{"compound": "AuAgS4", "space_group": "P2/c", "method": "PET-OMAD-S (machine-learned potential)", "V/N [Å^3/atom]": 19.6}
{"compound": "AgCuAsO₄", "space_group": "I4̄", "method": "PBEsol", "V/N [Å^3/atom]": 13.2}
{"compound": "ordered Sr₀.₂₅Ca₀.₇₅Se₂", "space_group": "P2", "method": "SCAN", "remark": "doubtful: it includes the strain energy of another functional's geometry", "enthalpy of formation [eV atom⁻¹]": -1.46}
{"compound": "V₂Cr₂Mo", "space_group": "Amm2", "method": "PBEsol", "v_L (polycrystal) [km/s]": 6.805, "S-wave velocity of the polycrystalline material [km/s]": 3.393, "Debye temperature from elastic wave velocities [K]": 486.7}
{"compound": "ZrCuGe₂", "space_group": "P4/nmm", "method": "mBEEF", "average DOS within approximately ±0.2 eV of the Fermi level [states/eV per atom]": 0.395}
{"compound": "ZnTa₂N₄", "space_group": "Fd3̄m", "method": "HISS", "theoretical band-gap energy [eV]": 1.66}
{"compound": "ZrAg₂In", "space_group": "P4mm", "method": "r²SCAN", "enthalpy of formation [eV atom⁻¹]": -0.12}
{"compound": "ScCu2GaO4", "space_group": "P-3m1", "system": "at 4 GPa", "method": "PET-OMat-S+D3(BJ) (machine-learned potential)", "V/N [Å^3/atom]": 11.6}
{"compound": "Hf₂Cr₃Mn", "space_group": "R3̄m", "system": "+2.4% uniaxial deformation along [112̄0]", "method": "HSE06", "lowest optical-branch frequency at the BZ center (negative for an imaginary mode) [cm-1]": 156.6}
{"compound": "AgBC₄N₄", "space_group": "P4̄3m", "system": "+1.5% uniaxial deformation along [111]", "method": "PBEsol", "V/N [Å^3/atom]": 18.4}
{"compound": "BaSrInRh3O8", "space_group": "R3m", "method": "PBEsol", "second-order elastic constant C44 [GPa]": 10.29, "Γ-point frequency of the computational cell's topmost phonon branch [cm-1]": 569.0, "Poisson's ratio (Voigt–Reuss–Hill average)": 0.389}
{"compound": "Ca2PdPt3", "space_group": "R-3m", "method": "optB88-vdW", "remark": "doubtful: it includes the strain energy of another functional's geometry", "enthalpy of formation [eV atom⁻¹]": -0.95}
{"compound": "ordered Mg₀.₄Zn₀.₆S₀.₈Se₀.₂", "space_group": "R3m", "method": "HSE06", "crystallographic density D_x [g/cm^3]": 3.460, "average nearest-neighbour interatomic distance [Å]": 2.378, "lattice parameter a [Å]": 3.942, "c-axis lattice parameter [Å]": 48.36, "average Zn-site bond length (4 nearest neighbors) [Å]": 2.395}
{"compound": "Co₅Pd", "space_group": "P3̄m1", "method": "MEAM (force field)", "V/N [Å^3/atom]": 11.8}
{"compound": "MgScCu₄", "space_group": "F4̄3m", "system": "+2% [111] uniaxial strain, lateral dimensions fixed", "method": "OFR2", "theoretical band-gap energy [eV]": 0.00}
{"compound": "Zn₃InAlSe₃S₃", "space_group": "P1", "method": "PBEsol+D3(BJ)", "electron effective mass m* [m_0]": 0.17}
{"compound": "AuAgCl₆", "space_group": "R3̄", "system": "-0.5% equibiaxial strain in (0001)", "method": "LDA", "theoretical band-gap energy [eV]": 0.00}
{"compound": "Ga4Se3Te3", "space_group": "Cm", "method": "rVV10", "remark": "doubtful: it relaxed to a cell whose proportions differ from the given one's by over 8%", "electron effective mass m* [m_0]": 0.32}
{"compound": "KBaBi", "space_group": "F-43m", "method": "AM05", "remark": "doubtful", "harmonic mean of the directional hole effective masses [m_0]": 1.044}
{"compound": "ordered Cs₀.₅Rb₀.₅VN₂", "space_group": "F4̄3m", "method": "vdW-DF3-opt2", "Hill shear modulus [GPa]": 41.34, "Young's modulus (Voigt–Reuss–Hill average) [GPa]": 110.2, "Γ-point frequency of the computational cell's topmost phonon branch [cm-1]": 1050, "Poisson's ratio (Voigt–Reuss–Hill average)": 0.333, "v_L (polycrystal) [km/s]": 6.134, "S-wave velocity of the polycrystalline material [km/s]": 3.068}
{"compound": "NaAlGe", "space_group": "F4̄3m", "method": "PET-OMAD-S (machine-learned potential)", "v_L (polycrystal) [km/s]": 5.348, "S-wave velocity of the polycrystalline material [km/s]": 2.984, "Debye temperature from elastic wave velocities [K]": 358.9}
{"compound": "β-cristobalite SiO₂", "space_group": "I4̄2d", "system": "ε_biax = +4.5% in the (110) plane, all other strains zero", "method": "evGW@r2SCAN", "theoretical band-gap energy [eV]": 9.67, "experimental value": "unstrained SiO2 (amorphous): band gap 8.9 eV (approximate)"}
{"compound": "ScSbFe₂O₆", "space_group": "R3", "method": "optB86b-vdW", "remark": "not the ground state", "average DOS within approximately ±0.2 eV of the Fermi level [states/eV per atom]": 0.634, "degree of spin polarisation around E_F [%]": -100, "largest atomic spin magnetic moment [μ_B]": 3.594}
{"compound": "ordered W₀.₅Mo₀.₅SeS", "space_group": "P1", "method": "HLE17", "harmonic mean of the directional hole effective masses [m_0]": 0.959}